Simulation summary

Compound  Symmetry  Functional  Remark  Bulk modulus [GPa]
monoclinic Cu3Ga2ScO6  C2/m, No. 12  PBEsol  doubtful: it relaxed to a cell whose proportions differ from the given one's by over 8%  158